DFT results

| crystal | space group | case | theory | atomic volume [Å^3/atom] |
|---|---|---|---|---|
| SnGe₂SeTe₂ | Cm | -1.5% uniaxial deformation along [010] | DFT (LDA) | 26.0 |
| Mg2Y6N | Fm-3m | -0.8% biaxial strain in the (001) plane | DFT (r2SCAN) | 26.6 |